Computed values

BaNi<sub>2</sub>PAs (P4mm, #99), spins ferromagnetic | TPSS | maximum spin magnetic moment on a single atom 0.244 Bohr magnetons
Mn<sub>16</sub>HgAl<sub>12</sub> (I-43m, #217) | PBE | maximum spin magnetic moment on a single atom 3.070 Bohr magnetons
MnFeGa<sub>2</sub>F<sub>10</sub> (C2/m, #12), -3% biaxial strain in the (001) plane | PBE | maximum spin magnetic moment on a single atom 4.079 Bohr magnetons | mean in-plane normal stress in the tension-positive convention -3.717 GPa
Li2Fe2F7 (Imm2) | PBE+U | maximum spin magnetic moment on a single atom 4.430 Bohr magnetons
MgAg<sub>5</sub>VO<sub>6</sub> (P-31c, #163) | r2SCAN | maximum spin magnetic moment on a single atom 0.000 Bohr magnetons
vacancy-ordered double perovskite cesium hexachloromolybdate(IV) | HSE03 | maximum spin magnetic moment on a single atom 1.455 Bohr magnetons
GdScO3 (P3m1) | r²SCAN+rVV10 | maximum spin magnetic moment on a single atom 6.742 Bohr magnetons
La<sub>6</sub>Mn<sub>6</sub>Si<sub>17</sub> (I-43m, #217) | PBE | maximum spin magnetic moment on a single atom 2.900 Bohr magnetons
VBrCl (Cm, #8), +1% uniaxial strain along [100] | optB88-vdW | maximum spin magnetic moment on a single atom 2.736 Bohr magnetons
LiMnP<sub>2</sub> (P2<sub>1</sub>/c, #14) | PBE | maximum spin magnetic moment on a single atom 0.000 Bohr magnetons
SrTi<sub>2</sub>ZrO<sub>6</sub> (R32, #155) | HSE06 | maximum spin magnetic moment on a single atom 0.633 Bohr magnetons
LiCoRe2O8 (C2/c) | r2SCAN | maximum spin magnetic moment on a single atom 2.350 Bohr magnetons
MgMnSe2 (Cm), +0.5% biaxial strain in the (001) plane | PBE | maximum spin magnetic moment on a single atom 4.349 Bohr magnetons | strain energy per atom 0.227 meV/atom | mean in-plane normal stress in the tension-positive convention 0.298 GPa
Ag<sub>2</sub>FeAs<sub>2</sub>O<sub>7</sub> (Imma, #74) | r2SCAN | maximum spin magnetic moment on a single atom 3.660 Bohr magnetons
MoReS3Se (P3m1), +3.6% biaxial strain in the (0001) plane, other dimensions held | PBE+D3(BJ) | maximum spin magnetic moment on a single atom 0.429 Bohr magnetons | strain energy per atom 20.71 meV/atom | mean in-plane normal stress in the tension-positive convention 4.817 GPa
Co<sub>2</sub>InGaO<sub>5</sub> (P6<sub>3</sub>/mmc, #194) | r2SCAN | maximum spin magnetic moment on a single atom 2.650 Bohr magnetons
BaIrO3 (Pm-3m) | r2SCAN (remark: doubtful) | maximum spin magnetic moment on a single atom 0.790 Bohr magnetons
Li<sub>2</sub>MnF<sub>6</sub> (lithium hexafluoromanganate(IV)) (P4<sub>2</sub>/mnm, #136) | PBEsol0 | maximum spin magnetic moment on a single atom 2.568 Bohr magnetons
ZrMn<sub>9</sub>O<sub>15</sub> (Cm, #8) | r2SCAN | maximum spin magnetic moment on a single atom 4.560 Bohr magnetons
RhSbCo2O6 (R3) | PBE+U | maximum spin magnetic moment on a single atom 2.690 Bohr magnetons
VSSe, sheet, on the lattice of MoSSe | MS2 | maximum spin magnetic moment on a single atom 1.008 Bohr magnetons
HgMnS<sub>2</sub> (Cm, #8), -1.6% biaxial strain in the (001) plane | PBE | maximum spin magnetic moment on a single atom 4.128 Bohr magnetons | strain energy per atom 3.217 meV/atom | mean in-plane normal stress in the tension-positive convention -1.259 GPa
Sr<sub>2</sub>TiMnO<sub>6</sub> (P4/mmm, #123) | PW91 (remark: not the ground state) | maximum spin magnetic moment on a single atom 2.643 Bohr magnetons
Rb<sub>2</sub>MoCl<sub>6</sub> (Fm-3m, #225) | PBE (remark: doubtful) | maximum spin magnetic moment on a single atom 1.337 Bohr magnetons